Computed values

PtPdNi2Ge4 (space group Pm, monoclinic) by r²SCAN => volume 14.9 Å³ per atom